DFT results

Formula	Space group	Functional	Density of electronic states g(E) within roughly 0.2 eV on either side of the Fermi level [states/eV per atom]
Ba2AgCuAs2 (barium silver copper arsenide)	P-6m2	PBEsol+D3(BJ)	0.073